wurtzite Al0.67Sc0.33N with Mg on 2.08% of the cation sites and Si on 2.08% of the cation sites, stress-free, one quasi-random Al30Sc16SiMgN48 cell, single domain; HSE06 (remark: the same calculation in r2SCAN+rVV10 missed its lab check); piezoelectric modulus d$_{33}$ 22.3 pm/V; piezoelectric modulus d$_{31}$ -8.0 pm/V; piezoelectric modulus d$_{15}$ -2.3 pm/V; clamped-film piezoelectric coefficient d33,f along c 12.09 pm/V
polar orthorhombic (Pca21) Hf$_{0.25}$Zr$_{0.75}$O$_{2}$ with Y on 6.25% of the cation sites and compensating vacancies on 1.56% of the O sites, σ = 0, Zr$_{23}$Hf$_{7}$Y$_{2}$O$_{63}$ SQS (one configuration), monodomain, direction 1 = longest axis, direction 3 = +P defined from the fluorite structure; r2SCAN (remark: not checked against measurements); piezoelectric modulus d$_{33}$ -1.7 pm/V; piezoelectric modulus d$_{31}$ -2.8 pm/V; piezoelectric modulus d$_{32}$ -2.8 pm/V; piezoelectric modulus d$_{15}$ -3.2 pm/V; piezoelectric modulus d$_{24}$ 8.1 pm/V; clamped-film piezoelectric coefficient d33,f along c -3.43 pm/V
Na and In co-doped wurtzite ZnO (16.7% and 16.7% of cation sites, respectively), zero pressure, one Zn$_{32}$Na$_{8}$In$_{8}$O$_{48}$ SQS, single-domain state; HSE06 (remark: the same calculation in r2SCAN+rVV10 missed its lab check); piezoelectric modulus d$_{33}$ 18.7 pm/V; piezoelectric modulus d$_{31}$ -8.0 pm/V; piezoelectric modulus d$_{15}$ -11.5 pm/V; clamped-film piezoelectric coefficient d33,f along c 9.53 pm/V
ZrO$_{2}$:(La,Mo) in the polar Pca2₁ phase, on 12.5% and 6.25% of cation sites respectively, σ = 0, Zr$_{26}$La$_{4}$Mo$_{2}$O$_{64}$ SQS (one configuration), monodomain, direction 1 = longest axis, direction 3 = +P defined from the fluorite structure; r2SCAN+rVV10 (remark: not checked against measurements; uncertain, as one strain is very soft); piezoelectric modulus d$_{33}$ -4.9 pm/V; piezoelectric modulus d$_{31}$ -7.0 pm/V; piezoelectric modulus d$_{32}$ -0.8 pm/V; piezoelectric modulus d$_{15}$ -3.0 pm/V; piezoelectric modulus d$_{24}$ 11.5 pm/V
ZrO$_{2}$:(Ba,W) in the polar Pca2₁ phase, on 3.12% and 3.12% of cation sites respectively, σ = 0, Zr$_{30}$BaWO$_{64}$ SQS (one configuration), monodomain, direction 1 = longest axis, direction 3 = +P defined from the fluorite structure; PBEsol (remark: not checked against measurements; uncertain, as one strain is very soft); piezoelectric modulus d$_{33}$ -3.4 pm/V; piezoelectric modulus d$_{31}$ -6.0 pm/V; piezoelectric modulus d$_{32}$ -1.9 pm/V; piezoelectric modulus d$_{15}$ -4.0 pm/V; piezoelectric modulus d$_{24}$ 11.5 pm/V
HfO$_{2}$:(Mg,W) in the polar Pca2₁ phase, on 3.12% and 3.12% of cation sites respectively, σ = 0, Hf$_{30}$MgWO$_{64}$ SQS (one configuration), monodomain, direction 1 = longest axis, direction 3 = +P defined from the fluorite structure; PBEsol (remark: not checked against measurements); piezoelectric modulus d$_{33}$ -1.9 pm/V; piezoelectric modulus d$_{31}$ -3.9 pm/V; piezoelectric modulus d$_{32}$ -1.7 pm/V; piezoelectric modulus d$_{15}$ -3.2 pm/V; piezoelectric modulus d$_{24}$ 7.7 pm/V; clamped-film piezoelectric coefficient d33,f along c -3.60 pm/V
magnesium-doped wurtzite ZnS (50% of cation sites), zero pressure, one Zn$_{24}$Mg$_{24}$S$_{48}$ SQS, single-domain state; r2SCAN (remark: not checked against measurements); piezoelectric modulus d$_{33}$ 5.8 pm/V; piezoelectric modulus d$_{31}$ -2.9 pm/V; piezoelectric modulus d$_{15}$ -7.0 pm/V; clamped-film piezoelectric coefficient d33,f along c 3.55 pm/V
polar orthorhombic (Pca21) Hf$_{0.25}$Zr$_{0.75}$O$_{2}$ with Sr on 6.25% of the cation sites and compensating vacancies on 3.12% of the O sites, σ = 0, Zr$_{23}$Hf$_{7}$Sr$_{2}$O$_{62}$ SQS (one configuration), monodomain, direction 1 = longest axis, direction 3 = +P defined from the fluorite structure; PBEsol (remark: not checked against measurements); piezoelectric modulus d$_{33}$ -2.5 pm/V; piezoelectric modulus d$_{31}$ -0.9 pm/V; piezoelectric modulus d$_{32}$ -4.4 pm/V; piezoelectric modulus d$_{15}$ -4.1 pm/V; piezoelectric modulus d$_{24}$ 7.3 pm/V; clamped-film piezoelectric coefficient d33,f along c -4.28 pm/V
polar orthorhombic (Pca21) Hf$_{0.5}$Zr$_{0.5}$O$_{2}$ with Na on 6.25% of the cation sites and compensating vacancies on 4.69% of the O sites, σ = 0, Hf$_{15}$Zr$_{15}$Na$_{2}$O$_{61}$ SQS (one configuration), monodomain, direction 1 = longest axis, direction 3 = +P defined from the fluorite structure; r2SCAN+rVV10 (remark: not checked against measurements); piezoelectric modulus d$_{33}$ -1.3 pm/V; piezoelectric modulus d$_{31}$ 8.6 pm/V; piezoelectric modulus d$_{32}$ -7.0 pm/V; piezoelectric modulus d$_{15}$ 4.1 pm/V; piezoelectric modulus d$_{24}$ 12.1 pm/V; clamped-film piezoelectric coefficient d33,f along c -1.32 pm/V
polar orthorhombic (Pca21) HfO2 with La on 6.25% of the cation sites and compensating vacancies on 1.56% of the O sites, with the dopants filling adjacent cation planes in turn, normal to the polar phase's b axis, stress-free, Hf30La2O63 cell, single domain, axis 1 the long one and 3 along the polarization as counted from fluorite; LDA (remark: not checked against measurements); piezoelectric modulus d$_{33}$ -3.8 pm/V; piezoelectric modulus d$_{31}$ -2.2 pm/V; piezoelectric modulus d$_{32}$ -1.5 pm/V; piezoelectric modulus d$_{15}$ -3.0 pm/V; piezoelectric modulus d$_{24}$ 7.4 pm/V; clamped-film piezoelectric coefficient d33,f along c -5.08 pm/V
Li and Ga co-doped wurtzite ZnO (16.7% and 16.7% of cation sites, respectively), zero pressure, one Zn$_{32}$Li$_{8}$Ga$_{8}$O$_{48}$ SQS, single-domain state; r2SCAN+rVV10 (remark: this method missed its lab check); piezoelectric modulus d$_{33}$ 13.7 pm/V; piezoelectric modulus d$_{31}$ -6.4 pm/V; piezoelectric modulus d$_{15}$ -13.6 pm/V; clamped-film piezoelectric coefficient d33,f along c 7.36 pm/V
polar orthorhombic (Pca21) Hf0.75Zr0.25O2 with Ba on 6.25% of the cation sites and compensating vacancies on 3.12% of the O sites, stress-free, one quasi-random Hf23Zr7Ba2O62 cell, single domain, axis 1 the long one and 3 along the polarization as counted from fluorite; r2SCAN (remark: not checked against measurements); piezoelectric modulus d$_{33}$ -1.9 pm/V; piezoelectric modulus d$_{31}$ -3.4 pm/V; piezoelectric modulus d$_{32}$ -3.9 pm/V; piezoelectric modulus d$_{15}$ -5.4 pm/V; piezoelectric modulus d$_{24}$ 5.0 pm/V; clamped-film piezoelectric coefficient d33,f along c -4.11 pm/V